We ran r²SCAN on Hg$_2$Cu$_3$ (C2/m) and found that its density of electronic states g(E) within roughly 0.2 eV on either side of the Fermi level is 0.285 states/eV per atom, its shear modulus (VRH average) is 23.77 GPa, its Young's modulus (Voigt–Reuss–Hill average) is 66.19 GPa, its ν$_H$ is 0.393, its speed of sound (longitudinal, polycrystalline) is 3.245 km s⁻¹ and its transverse sound velocity v$_t$ of the polycrystalline aggregate is 1.365 km s⁻¹.
We ran r²SCAN on Al2BiSe (R-3m) and found that its density of electronic states g(E) within roughly 0.2 eV on either side of the Fermi level is 0.316 states/eV per atom.